- LiC5O4NH8(001) surface in P1: band alignment in G0W0 (on r²SCAN's bands) (remark: from the mean of two unlike faces) G₀W₀ ionisation potential (IP) 8.21 eV, electron affinity χ of the lowest-energy surface from G_0W_0 -0.65 eV
- Ca3PdN in Pm-3m: r²SCAN ΔE for the lowest-energy site swap of two unlike atoms 2.79 eV
- Y7CuMn8Te8O48 in P1: r²SCAN+U compression modulus 145 GPa
- LaUO4 in R-3m: r²SCAN crystal density 8.70 g/cm³, energy relative to the most stable decomposition products -37 meV/atom, atomization energy per atom 7.21 eV atom⁻¹
- Cu3Au2(110) surface in I4/mmm: r²SCAN work function 4.92 eV
- CaF2-type NiSi2(111) surface: BEEF-vdW, on RPBE's structures adsorption energy ΔE_H calculated with the BEEF-vdW functional -0.18 eV, adsorption energy ΔE_S calculated with the BEEF-vdW functional -0.77 eV, BEEF-vdW adsorption energy of H relative to that of S 0.59 eV
- MgHf3N4 in Pm-3m: r²SCAN cell volume per atom 11.3 Å³/atom
- AcMg6Au4 in P-6m2: r²SCAN cell volume per atom 21.2 Å³/atom
- Sr4BiTaV6O22 in P1: r²SCAN crystal density 4.87 g/cm³, energy relative to the most stable decomposition products 51 meV/atom, atomization energy per atom 5.99 eV atom⁻¹
- Nb3Pd in Pm-3n: r²SCAN elastic shear modulus 77 GPa, Young's modulus of elasticity 204 GPa
- cubic perovskite BaMoO3(211) surface in Pm-3m: GGA-PBEsol work function 3.20 eV
- CaBi7Ti6O23(OH) in P1, no spin: r²SCAN crystal density 7.37 g/cm³, atomization energy per atom 5.35 eV atom⁻¹